Calculated properties

According to PET-MAD-S 1.6 (machine-learned potential), Cd2Zr3O8 (space group C2/m) (-1.6% uniaxial strain along [001]) has an energy relative to the unstrained cell of 1.950 meV/atom and a uniaxial stress, positive in tension of -2.555 GPa.